At the r²SCAN+U level, monoclinic CoFe5O8 (P2/c) shows a maximum magnetic moment on an individual atom of 3.96 μ_B, a magnetisation μ_0M of 0.55 T and an energy of the lowest non-ferromagnetic order relative to the ferromagnetic state of -204 meV per magnetic atom.

According to r2SCAN meta-GGA, monoclinic Cu2Fe4S7 (C2) has a maximum magnetic moment on an individual atom of 3.34 μ_B, a magnetisation μ_0M of 0.00 T and an energy of the lowest non-ferromagnetic order relative to the ferromagnetic state of -468 meV per magnetic atom.

According to r²SCAN+U, K2CaCoF6 (P4/mmm) has a maximum magnetic moment on an individual atom of 2.63 μ_B, a magnetisation μ_0M of 0.00 T and an energy of the lowest non-ferromagnetic order relative to the ferromagnetic state of -13 meV per magnetic atom.

According to r²SCAN+U+rVV10, rhombohedral LiVI3 (R3c) has a maximum magnetic moment on an individual atom of 2.70 μ_B, a magnetisation μ_0M of 0.24 T and an energy of the lowest non-ferromagnetic order relative to the ferromagnetic state of 3 meV per magnetic atom.

At the r2SCAN meta-GGA level, hexagonal ZrCoSn (P-62m) shows a maximum magnetic moment on an individual atom of 1.33 μ_B, a magnetisation μ_0M of 0.00 T, a magnitude of the spin polarisation of the Fermi-level density of states of 0.0 % and an energy of the lowest non-ferromagnetic order relative to the ferromagnetic state of -90 meV per magnetic atom.

According to r2SCAN meta-GGA, TiVCr2C4 (P-3m1) has a maximum magnetic moment on an individual atom of 0.76 μ_B, a magnetisation μ_0M of 0.00 T, a magnitude of the spin polarisation of the Fermi-level density of states of 0.0 % and an energy of the lowest non-ferromagnetic order relative to the ferromagnetic state of -10 meV per magnetic atom.

According to r2SCAN meta-GGA, rhombohedral Gd2Pt15In3 (R-3m) has a maximum magnetic moment on an individual atom of 7.00 μ_B, a magnetisation μ_0M of 0.49 T, a magnitude of the spin polarisation of the Fermi-level density of states of 1 % and an energy of the lowest non-ferromagnetic order relative to the ferromagnetic state of -3 meV per magnetic atom.

At the r²SCAN+U level, cubic CoRu2O4 (Fd-3m) (remark: the magnetic order is undecided) shows a maximum magnetic moment on an individual atom of 2.44 μ_B, a magnetisation μ_0M of 0.30 T, a magnitude of the spin polarisation of the Fermi-level density of states of 100 % and an energy of the lowest non-ferromagnetic order relative to the ferromagnetic state of -8 meV per magnetic atom.

According to r²SCAN+rVV10, hexagonal MnPdAs (P-62m) has a maximum magnetic moment on an individual atom of 4.09 μ_B, a magnetisation μ_0M of 0.99 T, a magnitude of the spin polarisation of the Fermi-level density of states of 71 % and an energy of the lowest non-ferromagnetic order relative to the ferromagnetic state of 13 meV per magnetic atom.

According to r2SCAN meta-GGA, tetragonal CmB2C2 (P4/mbm) has a maximum magnetic moment on an individual atom of 6.62 μ_B, a magnetisation μ_0M of 0.00 T, a magnitude of the spin polarisation of the Fermi-level density of states of 0.0 % and an energy of the lowest non-ferromagnetic order relative to the ferromagnetic state of -25 meV per magnetic atom.

At the r2SCAN meta-GGA level, SrHfF4 (I4/mcm) shows a maximum magnetic moment on an individual atom of 0.06 μ_B, a magnetisation μ_0M of 0.00 T, a magnitude of the spin polarisation of the Fermi-level density of states of 10 % and an energy of the lowest non-ferromagnetic order relative to the ferromagnetic state of 30 meV per magnetic atom.

At the r2SCAN meta-GGA level, monoclinic Na2NiSnO4 (P2/m) shows a maximum magnetic moment on an individual atom of 1.65 μ_B, a magnetisation μ_0M of 0.00 T and an energy of the lowest non-ferromagnetic order relative to the ferromagnetic state of -5 meV per magnetic atom.

According to r2SCAN meta-GGA, Li10Mn8Ni9Ge9 (Imm2) has a maximum magnetic moment on an individual atom of 3.73 μ_B, a magnetisation μ_0M of 0.82 T, a magnitude of the spin polarisation of the Fermi-level density of states of 38 % and an energy of the lowest non-ferromagnetic order relative to the ferromagnetic state of 42 meV per magnetic atom.

At the r2SCAN meta-GGA level, Cs6HgBiF2 (Fm-3m) shows a maximum magnetic moment on an individual atom of 0.33 μ_B, a magnetisation μ_0M of 0.03 T, a magnitude of the spin polarisation of the Fermi-level density of states of 70 % and an energy of the lowest non-ferromagnetic order relative to the ferromagnetic state of 15 meV per magnetic atom.

At the r²SCAN+U level, orthorhombic FeCrF7 (Imma) shows a maximum magnetic moment on an individual atom of 4.08 μ_B, a magnetisation μ_0M of 0.00 T and an energy of the lowest non-ferromagnetic order relative to the ferromagnetic state of -31 meV per magnetic atom.

According to r²SCAN+U, monoclinic Sr2VO(AsO4)2 (Cc) (remark: the magnetic order is undecided) has a maximum magnetic moment on an individual atom of 0.74 μ_B, a magnetisation μ_0M of 0.06 T and an energy of the lowest non-ferromagnetic order relative to the ferromagnetic state of 0.0 meV per magnetic atom.